First-principles data

r2SCAN+rVV10 predicts that the reaction Si-O + HCl → Si-Cl + H-O of one molecule with one Si-O bond in hydrogen-free a-SiOC containing 9 at.% carbon (Si42C10O64 cell) (at one 1.68 Å bond picked for a low product, with the attacked Si bonded to 3 O and 1 C, and the leaving O to 2 Si at an angle of 125° to the bond, with the molecule beside it, before it reacts) (remark: the glass is a bond-switching model) has a Bader charge on Si at the site of attack of 3.14 e, a Bader charge of the leaving oxygen of -1.62 e, a net Bader charge on the reacting molecule's Cl of -0.35 e and a net Bader charge on the transferring H of 0.35 e. r2SCAN+rVV10 predicts that the reaction Si-Si + NH3 → Si-NH2 + H-Si of one molecule with one Si-Si bond in amorphous Si44O66 (SiOₓ, x = 1.5) (at one 2.33 Å bond picked as typical, with the attacked Si bonded to 3 O and 1 Si, and the leaving Si to 1 O and 3 Si at angles of 104°, 108° and 114° to the bond, before the molecule comes) (remark: the glass is a bond-switching model) has a Bader charge on Si at the site of attack of 2.25 e and a Bader charge of the leaving silicon of 1.04 e. r2SCAN+rVV10 gives the reaction Si-O + NH3 → Si-NH2 + H-O of one molecule with one Si-O bond in carbon-doped oxide (SiCOH) with one CH3 per Si (amorphous Si22C22O33H66 model) (at one 1.62 Å bond picked as typical, with the attacked Si bonded to 3 O and 1 C, and the leaving O to 2 Si at an angle of 150° to the bond, before the molecule comes) (remark: the glass is a bond-switching model) a Bader charge on Si at the site of attack of 3.16 e and a Bader charge of the leaving oxygen of -1.65 e. r2SCAN+rVV10 gives the reaction Si-CH3 + NH3 → Si-NH2 + CH4 of one molecule with one Si-CH3 bond in porous organosilica glass (SiCOH) with Me/Si = 2/3 (simulation cell: Si27C18O45H54) (before the molecule arrives at one representative 1.83 Å Si–C bond, attacked Si coordinated by 3 O and 1 C, leaving C by 3 H and 1 Si at 110°, 110° and 112° to that bond) (remark: the glass is a bond-switching model) a Bader charge on Si at the site of attack of 3.16 e and a Bader charge of the leaving carbon of -0.74 e. r2SCAN+rVV10 predicts that the reaction Si-CH3 + H2 → Si-H + CH4 of one molecule with one Si-CH3 bond in methyl-terminated OSG (SiCOH) with Me/Si ≈ 0.33 (Si30C10O55H30 cell) (transition state of attack on Si (linked to 3 O, 1 C) with C leaving (linked to 3 H, 1 Si, at 110°/111°/112° to the bond), for one representative linkage of 1.83 Å) (remark: the glass is a bond-switching model; other bonds change too) has a Bader charge on Si at the site of attack of 3.20 e, a Bader charge of the leaving carbon of -0.51 e, a Bader effective charge of the attacking H atom from the molecule of -0.52 e and a net Bader charge on the transferring H of 0.12 e. r2SCAN+rVV10 gives the reaction Si-O + HF → Si-F + H-O of one molecule with one Si-O bond in standard-density a-SiO2 network prepared by the bond-switch technique (at one 1.64 Å bond picked for a low product, with the attacked Si bonded to 4 O, and the leaving O to 2 Si at an angle of 143° to the bond, with the molecule beside it, before it reacts) (remark: the glass is a bond-switching model) a Bader charge on Si at the site of attack of 3.26 e, a Bader charge of the leaving oxygen of -1.63 e, a net Bader charge on the reacting molecule's F of -0.78 e and a net Bader charge on the transferring H of 0.75 e. r2SCAN+rVV10 predicts that the reaction Si-C + H2 → Si-H + H-C of one molecule with one Si-C bond in amorphous SiBCN with 8% H (modelled as Si28B24N54C8H10) (at one 1.9 Å bond picked as typical, with the attacked Si bonded to 3 N and 1 C, and the leaving C to 2 B and 2 Si at angles of 99°, 107° and 119° to the bond, before the molecule comes) (remark: the glass is a bond-switching model) has a Bader charge on Si at the site of attack of 3.00 e and a Bader charge of the leaving carbon of -2.74 e. r2SCAN+rVV10 predicts that the reaction Si-C + HBr → Si-Br + H-C of one molecule with one Si-C bond in a-SiCN:H (39 at.% H, Si36N22C28H54) (at one 1.87 Å bond picked for a low product, with the attacked Si bonded to 1 H, 1 N and 2 C, and the leaving C to 4 Si at angles of 104°, 108° and 129° to the bond, before the molecule comes) (remark: the glass is a bond-switching model) has a Bader charge on Si at the site of attack of 2.83 e and a Bader charge of the leaving carbon of -2.82 e. r2SCAN+rVV10 gives the reaction Si-OH + HF → Si-F + H2O of one molecule with one Si-OH bond in SiO2 (amorphous, Si:OH = 6:1, model formula Si36O75H6) (at one 1.61 Å bond picked as typical, with the attacked Si bonded to 4 O, and the leaving O to 1 H and 1 Si at an angle of 127° to the bond, before the molecule comes) (remark: the glass is a bond-switching model) a Bader charge on Si at the site of attack of 3.26 e and a Bader charge of the leaving oxygen of -1.48 e. r2SCAN+rVV10 predicts that the reaction Si-N + H2 → Si-H + H-N of one molecule with one Si-N bond in Si2N2O in non-crystalline form (at one 1.69 Å bond picked as typical, with the attacked Si bonded to 1 O and 3 N, and the leaving N to 3 Si at angles of 90° and 156° to the bond, at the transition state) (remark: a learned potential made the glass; the attacked bond doesn't fully break) has a Bader charge on Si at the site of attack of 3.10 e, a Bader charge of the leaving nitrogen of -2.14 e, a Bader effective charge of the attacking H atom from the molecule of -0.57 e and a net Bader charge on the transferring H of 0.39 e. r2SCAN+rVV10 predicts that the reaction Si-H + NH3 → Si-NH2 + H2 of one molecule with one Si-H bond in hydrogenated amorphous silicon carbide (a-SiC:H, 42 at.% H, Si40C44H60 cell) (at one 1.5 Å bond picked for a low product, with the attacked Si bonded to 1 H and 3 C, and the leaving H to 1 Si, with the molecule beside it, before it reacts) (remark: the glass is a bond-switching model; other bonds change too) has a Bader charge on Si at the site of attack of 2.71 e, a Bader charge of the leaving hydrogen of -0.67 e, a net Bader charge on the reacting molecule's N of -1.33 e and a net Bader charge on the transferring H of 0.43 e. r2SCAN+rVV10 predicts that the reaction Si-C + NH3 → Si-NH2 + H-C of one molecule with one Si-C bond in SiOCN (amorphous, 11 at% H, model formula Si40O40N18C10H14) (transition state of attack on Si (linked to 1 O, 3 C) with C leaving (linked to 2 H, 2 Si, at 105°/109°/114° to the bond), for one representative linkage of 1.84 Å) (remark: the glass is a bond-switching model) has a Bader charge on Si at the site of attack of 2.81 e, a Bader charge of the leaving carbon of -1.27 e, a net Bader charge on the reacting molecule's N of -1.50 e and a net Bader charge on the transferring H of 0.44 e.